r2SCAN+rVV10 gives monoclinic MoNa₄O₅ (C2/m) a heat of formation of -2.04 eV atom⁻¹.
r²SCAN gives orthorhombic TlS (Pna2₁) a heat of formation of -0.29 eV atom⁻¹. When TlS (I4/mcm) is measured, the formation enthalpy is -52.72 kJ/mol, or -0.2732 eV/atom (298 K).
r²SCAN gives orthorhombic ScCuBaSe₃ (Cmcm) a heat of formation of -1.74 eV atom⁻¹.
r²SCAN gives Mg2Cu2SbP (Pmc21) a heat of formation of -0.35 eV atom⁻¹.
r2SCAN+U gives monoclinic AlNi₂Na₃O₆ (C2) a heat of formation of -1.86 eV atom⁻¹.
HSE06 gives tetragonal AlInCu₂S₄ (I4̄2m) a heat of formation of -0.81 eV atom⁻¹.
r2SCAN+U predicts that Na2VIO7 (Pmna) has a heat of formation of -1.51 eV atom⁻¹.
r²SCAN gives hexagonal AlPt₂Sc (P6₃/mmc) a heat of formation of -1.25 eV atom⁻¹.